PbSiGe2 [R3m]; PBEsol; density of states within about 0.2 eV of the Fermi level: 0.144 states/eV per atom
CdRuAs2 [R3m]; r²SCAN+rVV10; density of states within about 0.2 eV of the Fermi level: 0.809 states/eV per atom; mean Fermi velocity: 3.634 10⁵ m/s
NaGaBiI [P63mc], on the lattice of InGaBiI; PBE; density of states within about 0.2 eV of the Fermi level: 0.891 states/eV per atom
YGa2 [P6/mmm], uniaxial strain ∥ [0001]: +3%; LDA; density of states within about 0.2 eV of the Fermi level: 0.396 states/eV per atom; mean Fermi velocity: 6.547 10⁵ m/s; energy relative to the unstrained cell: 3.767 meV/atom; uniaxial stress, positive in tension: 2.616 GPa
B2NSb [R3m]; rSCAN; density of states within about 0.2 eV of the Fermi level: 0.181 states/eV per atom; mean Fermi velocity: 4.253 10⁵ m/s
PtGe2 [Pnnm], under +4.5% shear between [010] and [100]; PBE; density of states within about 0.2 eV of the Fermi level: 0.366 states/eV per atom; energy relative to the unstrained cell: 8.691 meV/atom; shear stress: 3.323 GPa
ScZnTlC2 [P-4m2], at p = 10 GPa; PBE (remark: doubtful); density of states within about 0.2 eV of the Fermi level: 0.122 states/eV per atom
HfW2N3 [P-3m1], in the HfNb2N3 lattice; PBEsol; density of states within about 0.2 eV of the Fermi level: 0.453 states/eV per atom
TiMoS2Se2, 2D slab; PBEsol; density of states within about 0.2 eV of the Fermi level: 0.498 states/eV per atom
TiCoSi [P-62m]; rSCAN; density of states within about 0.2 eV of the Fermi level: 0.648 states/eV per atom
Zr2CSn MAX phase [P6_3/mmc], -0.75% (0001) biaxial strain; PBE; density of states within about 0.2 eV of the Fermi level: 0.407 states/eV per atom
CoNiPCl [P3m1]; PBE (remark: doubtful); density of states within about 0.2 eV of the Fermi level: 0.345 states/eV per atom; spin polarisation near the Fermi level: -15.14 %
SnOS [P4/nmm]; r²SCAN+rVV10; density of states within about 0.2 eV of the Fermi level: 0.398 states/eV per atom
Si5C3Ge2 [Imm2], +1% (001) biaxial strain; PBEsol; density of states within about 0.2 eV of the Fermi level: 0.153 states/eV per atom; energy relative to the unstrained cell: 1.732 meV/atom; mean in-plane stress, positive in tension: 2.258 GPa
NiSBr [Pmmn], on the lattice of CrSBr; rev-vdW-DF2; density of states within about 0.2 eV of the Fermi level: 0.640 states/eV per atom
Hf3ZrC4 [Cmmm], uniaxial strain ∥ [100]: +3%; rev-vdW-DF2; density of states within about 0.2 eV of the Fermi level: 0.140 states/eV per atom
PtCo3Si4 [Amm2], (010) plane strained biaxially by +1.5%, remaining dimensions unchanged; PBE; density of states within about 0.2 eV of the Fermi level: 0.467 states/eV per atom; spin polarisation near the Fermi level: -36.37 %; largest spin moment on one atom: 0.612 μB
CaZrTe3 [P6_3/mmc]; PW91 (remark: doubtful); density of states within about 0.2 eV of the Fermi level: 0.461 states/eV per atom
ZnCdAl [P4mm], -2% uniaxial strain along [110]; PBEsol; density of states within about 0.2 eV of the Fermi level: 0.273 states/eV per atom; mean Fermi velocity: 10.42 10⁵ m/s; energy relative to the unstrained cell: 2.467 meV/atom; uniaxial stress, positive in tension: -2.040 GPa
WAg [Pmma]; LDA; density of states within about 0.2 eV of the Fermi level: 0.687 states/eV per atom; mean Fermi velocity: 4.481 10⁵ m/s
GaAs [P6_3/mmc]; PBEsol; density of states within about 0.2 eV of the Fermi level: 0.446 states/eV per atom; mean Fermi velocity: 8.567 10⁵ m/s
TiSi2NbC4 [P3m1]; PBEsol; density of states within about 0.2 eV of the Fermi level: 0.314 states/eV per atom
SbTe [Fm-3m]; PBE; density of states within about 0.2 eV of the Fermi level: 0.643 states/eV per atom; mean Fermi velocity: 13.55 10⁵ m/s
TlNbSn2 [P6_3mc]; r2SCAN; density of states within about 0.2 eV of the Fermi level: 0.506 states/eV per atom
B1 HfN; LDA; density of states within about 0.2 eV of the Fermi level: 0.301 states/eV per atom; mean Fermi velocity: 11.01 10⁵ m/s
antiperovskite Mn3InC; RPBE; density of states within about 0.2 eV of the Fermi level: 1.051 states/eV per atom; spin polarisation near the Fermi level: -51.61 %; largest spin moment on one atom: 2.005 μB
rutile WO2 [P42/mnm]; RPBE; density of states within about 0.2 eV of the Fermi level: 0.262 states/eV per atom
ZrTaSi2 [P4/mmm]; r²SCAN+rVV10; density of states within about 0.2 eV of the Fermi level: 0.483 states/eV per atom; mean Fermi velocity: 5.008 10⁵ m/s
TaMoNbWN4 [Pmm2], under +3% shear between [100] and [010]; PBE; density of states within about 0.2 eV of the Fermi level: 0.403 states/eV per atom; energy relative to the unstrained cell: 4.879 meV/atom; shear stress: 4.962 GPa
WC-type VN; PBEsol (remark: doubtful); density of states within about 0.2 eV of the Fermi level: 0.151 states/eV per atom
Ti2V2Si3Ge [Pmm2], uniaxially strained by +3% along [001], zero transverse strain; PBEsol; density of states within about 0.2 eV of the Fermi level: 0.689 states/eV per atom; energy relative to the unstrained cell: 10.13 meV/atom; uniaxial stress, positive in tension: 7.433 GPa
Mn2Ir3Au3 [P-4m2]; PBE; density of states within about 0.2 eV of the Fermi level: 0.823 states/eV per atom; spin polarisation near the Fermi level: 39.64 %; largest spin moment on one atom: 4.109 μB